DFT results

Q: What does rSCAN give for Ta2Tl (#139)?
A: The mean density of states in a window of roughly ±0.2 eV centred on E_F is 0.630 states/eV per atom and the Fermi velocity averaged over the Fermi surface is 4.435 10⁵ m/s.

Q: What does SG4 give for Ge7C (#38)?
A: The mean density of states in a window of roughly ±0.2 eV centred on E_F is 0.143 states/eV per atom.

Q: What does BEEF-vdW give for Y2PtCu (#38)?
A: The mean density of states in a window of roughly ±0.2 eV centred on E_F is 0.666 states/eV per atom and the Fermi velocity averaged over the Fermi surface is 4.030 10⁵ m/s.

Q: What does HSE give for WMoN (#10)?
A: The mean density of states in a window of roughly ±0.2 eV centred on E_F is 0.407 states/eV per atom.

Task: estimate the GGA-PBEsol result for W3V (#63).
Answer: mean density of states in a window of roughly ±0.2 eV centred on E_F 0.400 states/eV per atom, isotropic shear modulus μ (Hill approximation) 127.8 GPa, Hill-averaged Young's modulus 334.6 GPa, isotropic Poisson ratio (VRH) 0.309, isotropic aggregate V_P 5.265 km s⁻¹ and polycrystalline transverse sound velocity 2.769 km s⁻¹

Q: What does TM give for SnWSSe3 (#156)?
A: The mean density of states in a window of roughly ±0.2 eV centred on E_F is 0.125 states/eV per atom.

Q: What does r²SCAN give for Mo2GeSi3 (C2)?
A: The mean density of states in a window of roughly ±0.2 eV centred on E_F is 0.206 states/eV per atom, the orientationally averaged unscreened plasma frequency is 1.772 eV and the bulk resistivity × MFP, directional mean is 58.11 10⁻¹⁶ Ω m².

Q: What does r²SCAN give for ordered MnIn0.5Ga0.5 (#123)?
A: The mean density of states in a window of roughly ±0.2 eV centred on E_F is 0.637 states/eV per atom, the Fermi velocity averaged over the Fermi surface is 4.248 10⁵ m/s, the spin polarisation near the Fermi level is -50.65 % and the largest local magnetic moment (spin contribution) is 3.766 μB.

Task: estimate the GGA-PBEsol result for Cr2InGaO6 (Pm) (on the lattice of Mo2InGaO6).
Answer: mean density of states in a window of roughly ±0.2 eV centred on E_F 0.336 states/eV per atom, spin polarisation near the Fermi level 74.73 % and largest local magnetic moment (spin contribution) 2.571 μB

Q: What does LDA give for Cu3AsTe4 (#121)?
A: The mean density of states in a window of roughly ±0.2 eV centred on E_F is 0.442 states/eV per atom.

Task: estimate the LDA result for Sr2PtZnN (#123).
Answer: mean density of states in a window of roughly ±0.2 eV centred on E_F 0.601 states/eV per atom

Q: What does WC give for Zr6PtCu (#200)?
A: The mean density of states in a window of roughly ±0.2 eV centred on E_F is 1.290 states/eV per atom.